Simulation summary

| compound | space group | case | method | remark | surface formation energy [J/m2] | experimental value |
|---|---|---|---|---|---|---|
| Zr3CN2(010) | Immm | 9.3 Å slab | DFT-PBE | - | 1.40 | - |
| In3P2As(100) | I-4m2 | 6.3 Å slab | PBE+D4 | doubtful: it includes the strain energy of another functional's geometry | 0.79 | - |
| CdAs2O6(11-20) | P-31m | 4.9 Å slab | MACE-MPA-0 (machine-learned potential) | - | 0.65 | - |
| chalcopyrite MgSiN2(110) | - | 8.2 Å slab | PW91 | doubtful: it includes the strain energy of another functional's geometry | 2.02 | - |
| β-Sn-type InSb(100) | - | 11.6 Å slab | r2SCAN+SOC | doubtful: it includes the strain energy of another functional's geometry | 0.29 | - |
| beta-Si3N4(0001) | - | 5.9 Å slab | PBE+D3(BJ) | doubtful: it includes the strain energy of another functional's geometry | 2.93 | Si3N4 (phase not stated): mean surface energy 1.8 J/m² (clean powder) |
| Au9HgSn2(100) | C2 | 4.4 Å slab | PBE+D3(BJ) | doubtful: it includes the strain energy of another functional's geometry | 1.17 | - |
| Al2GeSiO7(010) | Cm | 7.9 Å slab | MACE-MPA-0 (machine-learned potential) | - | 1.58 | - |